Relaxed structures from a DFT study of an ordered monolayer of the alcohol C8H18O (R-OH → RO* + ½ H2, R = octyl) on bare Ir(111)

They can include metastable forms, forms that only their symmetry keeps from distorting, and reference structures, such as a clean host or a free molecule. Many lattices were held, and may come from another functional. Learned potentials proposed many of the starting structures, and made any amorphous part.

A slab (8 C, 17 H, 12 Ir and 1 O atoms), relaxed in rev-vdW-DF2 with the first 6 atoms held:
38
Lattice="-4.0664 -2.3477 0 0 -4.6954 0 0 0 36" pbc="T T F"
Ir -2.711 -3.13 1
Ir 0 -3.13 1
Ir -1.355 -0.783 1
Ir -1.355 -3.913 3.213
Ir -2.711 -1.565 3.213
Ir 0 -1.565 3.213
Ir -2.691 -4.705 5.443
Ir -1.348 -2.341 5.424
Ir -0.002 -0.008 5.43
Ir -2.708 -3.148 7.618
Ir -0.007 -3.147 7.586
Ir -1.379 -0.806 7.729
H -2.472 -2.793 9.66
O -1.359 -1.004 9.73
H -3.35 -6.044 10.248
C -2.336 -1.82 10.292
H -0.959 -2.755 11.634
C -1.934 -2.24 11.697
H -3.102 -4.049 11.776
H -1.774 -1.324 12.295
C -2.953 -3.139 12.384
H -3.934 -2.629 12.413
H -1.538 -4.024 13.759
C -2.519 -3.512 13.801
H -3.678 -5.327 13.988
H -2.347 -2.588 14.384
C -3.508 -4.393 14.555
H -0.422 -1.535 14.597
H -2.077 -5.252 15.937
C -3.054 -4.732 15.975
H -0.152 -4.186 16.19
H -2.875 -3.796 16.537
C -4.05 -5.592 16.744
H -0.96 -2.728 16.763
C -3.611 -5.905 18.173
H -2.649 -1.752 18.186
H -0.287 -4.181 18.697
H -3.476 -4.98 18.758

A slab (8 C, 17 H, 12 Ir and 1 O atoms), relaxed in rev-vdW-DF2 with the first 6 atoms held:
38
Lattice="-4.0664 -2.3477 0 0 -4.6954 0 0 0 36" pbc="T T F"
Ir -2.711 -3.13 1
Ir 0 -3.13 1
Ir -1.355 -0.783 1
Ir -1.355 -3.913 3.213
Ir -2.711 -1.565 3.213
Ir 0 -1.565 3.213
Ir -1.364 -2.343 5.386
Ir -2.712 -4.668 5.458
Ir -0.026 -4.709 5.455
Ir -0.014 -3.129 7.561
Ir -2.688 -3.124 7.679
Ir -1.349 -0.81 7.686
O -2.155 -1.871 9.392
H -0.404 -2.873 10.009
C -1.311 -2.384 10.437
H -2.294 -4.276 10.714
H -0.971 -1.512 11.028
C -2.098 -3.357 11.297
H -3.083 -2.9 11.507
H -0.403 -4.129 12.409
C -1.389 -3.671 12.613
H -2.392 -5.547 13.045
H -1.171 -2.726 13.146
C -2.191 -4.58 13.543
H -3.183 -4.126 13.726
H -0.51 -0.605 14.696
C -1.488 -4.815 14.879
H -1.249 -3.834 15.335
H -2.515 -1.944 15.446
C -2.286 -5.647 15.88
H -3.266 -5.166 16.057
H -0.599 -1.646 17.034
C -1.557 -1.126 17.213
H -1.285 -4.826 17.608
H -2.642 -2.892 17.902
C -2.365 -1.887 18.262
H -3.299 -6.048 18.506
H -1.799 -2.01 19.198

A slab (8 C, 17 H, 12 Ir and 1 O atoms), relaxed in rev-vdW-DF2 with the first 6 atoms held:
38
Lattice="-4.0664 -2.3477 0 0 -4.6954 0 0 0 36" pbc="T T F"
Ir -2.711 -3.13 1
Ir 0 -3.13 1
Ir -1.355 -0.783 1
Ir -1.355 -3.913 3.213
Ir -2.711 -1.565 3.213
Ir 0 -1.565 3.213
Ir -2.704 -4.701 5.418
Ir -1.359 -2.337 5.443
Ir -0.012 -0.007 5.439
Ir -0.001 -3.152 7.617
Ir -2.714 -3.141 7.589
Ir -1.355 -0.795 7.718
H -3.619 -5.529 9.672
O -1.517 -0.908 9.718
H -2.799 -4.044 10.243
C -2.705 -5.157 10.29
H -2.807 -2.114 11.644
C -2.852 -5.707 11.701
H -0.937 -3.249 11.795
H -1.974 -5.381 12.289
C -0.068 -2.927 12.398
H -0.115 -1.822 12.431
H -0.115 -4.599 13.768
C -0.165 -3.495 13.814
H -2.316 -3.405 14.014
H -3.342 -5.528 14.392
C -1.419 -3.082 14.575
H -1.471 -1.978 14.617
H -1.434 -4.749 15.958
C -1.477 -3.644 15.996
H -3.618 -3.541 16.215
H -0.576 -3.326 16.553
C -2.719 -3.215 16.768
H -2.763 -2.111 16.79
H -2.757 -4.858 18.208
C -2.768 -3.754 18.197
H -3.677 -3.423 18.724
H -1.897 -3.41 18.78

A slab (16 C, 34 H, 28 Ir and 2 O atoms), relaxed in rev-vdW-DF2 with the first 14 atoms held:
80
Lattice="-9.4882 -2.3477 0 0 -4.6954 0 0 0 36" pbc="T T F"
Ir -6.777 -5.478 1
Ir -4.066 -5.478 1
Ir -8.133 -3.13 1
Ir -5.422 -3.13 1
Ir -2.711 -3.13 1
Ir 0 -3.13 1
Ir -1.355 -0.783 1
Ir -8.133 -6.261 3.213
Ir -6.777 -3.913 3.213
Ir -4.066 -3.913 3.213
Ir -1.355 -3.913 3.213
Ir -5.422 -1.565 3.213
Ir -2.711 -1.565 3.213
Ir 0 -1.565 3.213
Ir -8.136 -4.697 5.406
Ir -5.421 -4.688 5.433
Ir -2.697 -4.706 5.437
Ir -6.768 -2.355 5.431
Ir -4.08 -2.36 5.437
Ir -1.358 -2.344 5.427
Ir -0.021 -0.012 5.441
Ir -9.469 -5.475 7.606
Ir -6.799 -5.463 7.606
Ir -4.069 -5.47 7.597
Ir -8.137 -3.138 7.606
Ir -2.715 -3.13 7.601
Ir -5.431 -3.124 7.708
Ir -1.352 -0.767 7.72
O -5.483 -2.916 9.677
O -1.456 -1.017 9.686
H -2.13 -3.772 10.125
H -6.313 -4.731 10.282
H -9.182 -5.972 10.398
H -4.534 -4.639 10.351
C -5.463 -4.046 10.526
C -1.599 -4.635 10.596
C -0.263 -4.178 11.175
H -2.246 -5.015 11.416
H -9.155 -2.729 11.427
H -4.376 -1.761 11.686
C -5.553 -3.549 11.964
H -6.516 -3.015 12.083
H -1.02 -2.393 12.129
H -3.442 -3.149 12.244
H -8.017 -4.707 12.446
C -0.472 -3.311 12.416
C -4.407 -2.624 12.374
H -5.592 -4.43 12.632
C -8.666 -5.279 13.134
H -1.127 -3.854 13.126
H -8.106 -6.2 13.392
H -3.381 -5.019 13.596
C -4.532 -2.143 13.82
H -5.503 -1.625 13.954
H -9.462 -3.536 14.137
H -2.43 -1.724 14.099
C -3.399 -1.214 14.255
C -8.925 -4.468 14.406
H -4.563 -3.018 14.497
H -6.988 -3.516 14.563
H -0.127 -2.69 15.059
C -7.667 -4.113 15.197
H -7.116 -5.042 15.447
H -2.327 -3.66 15.479
C -3.501 -5.457 15.712
H -4.462 -4.929 15.87
H -1.392 -0.383 15.957
C -2.345 -4.55 16.135
H -8.513 -2.413 16.231
H -3.529 -1.649 16.372
C -7.961 -3.339 16.484
H -6.015 -2.369 16.659
H -8.642 -3.935 17.121
C -6.699 -2.982 17.269
C -2.418 -4.111 17.597
H -6.15 -3.889 17.573
H -3.364 -3.584 17.809
H -1.59 -3.431 17.857
H -6.935 -2.412 18.182
H -2.365 -4.979 18.274

A slab (16 C, 34 H, 28 Ir and 2 O atoms), relaxed in rev-vdW-DF2 with the first 14 atoms held:
80
Lattice="-9.4882 -2.3477 0 0 -4.6954 0 0 0 36" pbc="T T F"
Ir -6.777 -5.478 1
Ir -4.066 -5.478 1
Ir -8.133 -3.13 1
Ir -5.422 -3.13 1
Ir -2.711 -3.13 1
Ir 0 -3.13 1
Ir -1.355 -0.783 1
Ir -8.133 -6.261 3.213
Ir -6.777 -3.913 3.213
Ir -4.066 -3.913 3.213
Ir -1.355 -3.913 3.213
Ir -5.422 -1.565 3.213
Ir -2.711 -1.565 3.213
Ir 0 -1.565 3.213
Ir -8.149 -4.694 5.419
Ir -2.736 -4.71 5.44
Ir -0.007 -4.677 5.437
Ir -1.349 -2.351 5.423
Ir -6.774 -2.339 5.418
Ir -4.069 -2.344 5.403
Ir -5.423 -4.667 5.467
Ir -6.803 -5.445 7.592
Ir -2.674 -3.169 7.582
Ir -8.126 -3.13 7.589
Ir -1.35 -0.793 7.603
Ir -9.476 -5.495 7.735
Ir -4.041 -5.515 7.679
Ir -5.395 -3.112 7.686
O -4.789 -1.883 9.399
O -9.398 -5.436 9.743
H -7.305 -5.433 9.746
H -3.157 -3.139 9.865
C -8.2 -5.845 10.333
H -8.075 -2.261 10.272
C -3.876 -2.436 10.365
H -2.38 -0.89 10.421
H -4.497 -3.045 11.052
C -3.099 -1.371 11.115
H -3.794 -5.283 11.464
H -5.983 -4.948 11.702
C -8.102 -5.33 11.762
H -8.387 -4.261 11.758
H -1.69 -2.79 11.931
C -2.358 -1.99 12.301
H -6.393 -1.856 12.329
H -8.845 -5.856 12.389
C -6.701 -5.486 12.351
H -0.737 -0.57 12.476
H -3.095 -2.477 12.972
C -1.547 -0.979 13.112
H -2.189 -4.815 13.381
H -4.537 -4.349 13.678
C -6.608 -4.948 13.779
H -7.006 -3.914 13.799
H -0.332 -2.457 14.123
C -5.191 -4.942 14.348
H -4.779 -1.276 14.342
H -7.27 -5.539 14.44
C -0.961 -1.587 14.386
H -8.791 -2.566 14.641
H -1.79 -1.991 14.999
C -0.147 -0.616 15.239
H -0.77 -4.437 15.504
H -3.081 -3.67 15.571
C -5.111 -4.364 15.76
H -5.573 -3.356 15.764
H -8.451 -4.465 16.241
H -3.223 -5.265 16.315
C -3.682 -4.258 16.29
H -5.72 -4.978 16.452
C -9.091 -3.608 16.515
H -7.459 -2.196 16.843
H -0.447 -1.684 17.092
C -8.304 -2.64 17.397
H -8.942 -6.507 17.746
C -3.597 -3.616 17.674
H -4.043 -2.607 17.667
H -2.554 -3.52 18.015
H -7.89 -3.144 18.285
H -4.141 -4.214 18.423

A slab (16 C, 34 H, 28 Ir and 2 O atoms), relaxed in rev-vdW-DF2 with the first 14 atoms held:
80
Lattice="-9.4882 -2.3477 0 0 -4.6954 0 0 0 36" pbc="T T F"
Ir -6.777 -5.478 1
Ir -4.066 -5.478 1
Ir -8.133 -3.13 1
Ir -5.422 -3.13 1
Ir -2.711 -3.13 1
Ir 0 -3.13 1
Ir -1.355 -0.783 1
Ir -8.133 -6.261 3.213
Ir -6.777 -3.913 3.213
Ir -4.066 -3.913 3.213
Ir -1.355 -3.913 3.213
Ir -5.422 -1.565 3.213
Ir -2.711 -1.565 3.213
Ir 0 -1.565 3.213
Ir -8.14 -4.665 5.447
Ir -5.449 -4.71 5.445
Ir -2.713 -4.681 5.446
Ir -0.002 -4.693 5.399
Ir -4.055 -2.355 5.424
Ir -6.78 -2.344 5.406
Ir -1.349 -2.362 5.469
Ir -6.731 -5.472 7.643
Ir -4.078 -5.483 7.604
Ir -8.136 -3.143 7.626
Ir -5.409 -3.149 7.615
Ir -0.038 -3.121 7.628
Ir -1.374 -0.786 7.606
Ir -2.722 -3.132 7.722
O -8.126 -6.311 9.161
O -2.713 -3.159 9.728
H -4.784 -3.448 9.844
H -9.352 -3.553 10.444
C -3.911 -3.071 10.459
C -8.095 -6.515 10.593
H -4.158 -2.01 10.691
H -7.143 -2.338 10.818
H -0.734 -4.411 10.862
H -8.075 -5.512 11.059
C -9.292 -2.631 11.058
H -3.312 -4.878 11.402
H -5.788 -4.729 11.703
C -3.781 -3.926 11.712
C -5.106 -4.219 12.413
H -3.077 -3.442 12.413
H -0.896 -2.44 12.413
C -9.169 -3.001 12.54
H -8.209 -3.529 12.706
H -5.608 -3.275 12.704
H -1.785 -0.999 12.914
C -0.826 -1.533 13.045
H -9.12 -6.776 13.154
H -4.352 -1.315 13.35
H -6.852 -6.029 13.643
C -4.901 -5.096 13.649
C -6.192 -5.496 14.356
H -4.24 -4.567 14.363
H -1.886 -3.713 14.458
C -0.658 -1.93 14.514
H -9.187 -4.817 14.64
H -6.745 -4.586 14.66
H -2.754 -2.252 14.946
C -1.794 -2.791 15.065
H -0.572 -1.013 15.129
H -5.387 -2.585 15.275
H -7.883 -2.648 15.547
C -5.955 -1.685 15.581
H -5.306 -5.845 16.302
C -7.246 -2.113 16.276
H -2.927 -4.909 16.507
C -1.607 -3.173 16.535
H -7.814 -5.907 16.572
H -0.669 -3.748 16.643
C -2.775 -3.986 17.092
H -3.714 -3.409 17.052
H -1.471 -2.254 17.135
H -6.434 -3.897 17.235
C -7.011 -2.996 17.501
H -7.961 -3.327 17.951
H -2.606 -4.28 18.14
H -6.443 -2.456 18.276

A slab (8 C, 17 H, 16 Ir and 1 O atoms), relaxed in rev-vdW-DF2 with the first 8 atoms held:
42
Lattice="-5.4218 0 0 0 -4.6954 0 0 0 36" pbc="T T F"
Ir -2.711 -3.13 1
Ir 0 -3.13 1
Ir -4.066 -0.783 1
Ir -1.355 -0.783 1
Ir -4.066 -3.913 3.213
Ir -1.355 -3.913 3.213
Ir -2.711 -1.565 3.213
Ir 0 -1.565 3.213
Ir -0.003 -4.686 5.431
Ir -4.085 -2.354 5.443
Ir -1.347 -2.352 5.431
Ir -2.716 -0.004 5.406
Ir -2.722 -3.135 7.599
Ir -4.054 -0.765 7.606
Ir -1.374 -0.768 7.599
Ir -0.015 -3.106 7.706
O -0.228 -3.17 9.694
H -0.966 -1.219 9.946
H -4.005 -0.813 9.923
C -0.325 -1.991 10.464
C -4.389 -1.39 10.809
H -3.671 -2.218 10.961
H -0.864 -2.271 11.395
H -2.567 -4.124 11.647
H -5.089 -4.309 11.813
C -4.432 -0.474 12.027
C -3.053 -4.682 12.473
H -2.404 -0.863 12.667
H -4.904 -1.023 12.867
H -3.728 -2.915 13.529
H -1.208 -2.819 13.5
C -3.118 -3.816 13.732
C -1.752 -3.397 14.273
H -3.662 -4.372 14.521
H -1.138 -4.299 14.46
H -5.336 -1.553 15.329
H -2.454 -1.669 15.369
C -1.834 -2.566 15.555
C -0.462 -2.147 16.081
H -2.368 -3.148 16.33
H -5.263 -3.028 16.317
H -0.542 -1.537 16.994

A slab (8 C, 17 H, 16 Ir and 1 O atoms), relaxed in rev-vdW-DF2 with the first 8 atoms held:
42
Lattice="2.7109 4.6954 0 -2.7109 4.6954 0 0 0 36" pbc="T T F"
Ir 0 1.565 1
Ir -1.355 3.913 1
Ir 1.355 3.913 1
Ir 0 6.261 1
Ir 0 3.13 3.213
Ir -1.355 5.478 3.213
Ir 1.356 5.478 3.213
Ir 0 7.826 3.213
Ir -1.353 2.345 5.419
Ir 1.358 2.355 5.429
Ir 0.011 4.688 5.442
Ir 2.707 4.692 5.431
Ir -0.005 1.557 7.615
Ir -1.378 3.906 7.609
Ir 0.003 6.258 7.601
Ir 1.327 3.902 7.719
H 0.38 1.954 9.725
O 1.314 3.838 9.728
H -1.37 3.799 9.972
C 0.54 2.872 10.39
C -0.826 3.363 10.85
H -1.428 2.483 11.154
H 1.135 2.502 11.251
H -0.251 5.298 11.622
H -0.071 0.443 11.737
C -0.764 4.384 11.981
C -2.143 4.733 12.544
H -0.13 3.98 12.795
H 0.068 8.493 12.871
H -1.566 6.632 13.417
H 1.339 6.508 13.506
C -2.084 5.702 13.725
C -0.746 1.357 14.297
H -1.457 5.264 14.525
H 1.443 5.121 14.593
H -0.158 3.229 15.206
H 0.016 7.815 15.302
C -0.681 2.299 15.5
C 0.651 7.335 16.065
H -0.058 1.838 16.288
H 0.127 6.425 16.404
H 0.72 8.021 16.925

A slab (8 C, 17 H, 16 Ir and 1 O atoms), relaxed in rev-vdW-DF2 with the first 8 atoms held:
42
Lattice="2.7109 4.6954 0 -2.7109 4.6954 0 0 0 36" pbc="T T F"
Ir 0 1.565 1
Ir -1.355 3.913 1
Ir 1.355 3.913 1
Ir 0 6.261 1
Ir 0 3.13 3.213
Ir -1.355 5.478 3.213
Ir 1.356 5.478 3.213
Ir 0 7.826 3.213
Ir 0.003 4.692 5.417
Ir 1.355 7.042 5.415
Ir -0.001 9.388 5.416
Ir -1.355 7.01 5.484
Ir 1.364 3.881 7.6
Ir -1.352 3.959 7.592
Ir -0.021 1.587 7.683
Ir 0.029 6.273 7.683
O 1.307 6.332 9.432
H 1.556 4.274 9.812
H -0.811 4.858 10.255
C 1.294 5.233 10.351
C -0.047 5.058 11.035
H 2.111 5.413 11.077
H 0.329 2.987 11.523
H -0.334 6.004 11.532
H 0.62 8.035 11.916
C -0.012 3.906 12.041
C -1.366 3.638 12.698
H 0.74 4.121 12.824
H -1.755 4.578 13.138
H -0.904 1.625 13.35
H -0.667 6.654 13.704
C -1.298 2.565 13.786
C 0.071 6.98 14.463
H -0.561 2.874 14.553
H -0.328 7.922 14.888
H 0.577 4.993 15.149
H -1.927 5.283 15.465
C 0.156 5.927 15.569
C -1.199 5.634 16.215
H 0.874 6.264 16.34
H -1.619 6.541 16.681
H -1.122 4.86 16.995
